Simulation summary

Q: What does scalar-relativistic PBE0 give for an isolated Ta⁰–Hg⁰ atom pair (lowest electronic state found, relative to the separate atoms) (remark: not checked against measurements; lacks spin-orbit coupling, which matters here)?
A: The interaction energy (2 Å apart) is 4.690 eV, the interaction energy (2.2 Å apart) is 1.793 eV, the interaction energy (2.4 Å apart) is 0.534 eV, the interaction energy (2.6 Å apart) is -0.039 eV and the interaction energy (2.8 Å apart) is -0.241 eV.